Simulation summary

When hcp ruthenium is calculated with MS2, the theoretical band gap is 0.00 eV. In experiments on it, the band gap is 0 eV (hexagonal, a metal, no gap). When ScInO3 (R32) is calculated with DFT-HSE06, the theoretical band gap is 4.47 eV.